Computed values

amorphous InGaZnO4 of low density (5.53 g/cm³), O atom (bonded to 1 In, 1 Ga and 1 Zn at 1.82 to 2.26 Å), defect-free, quenched sample 2 by LAK on r²SCAN geometries (remark: such values missed their lab check; a learned potential made the glass) -> C_Q(¹⁷O) 4.37 MHz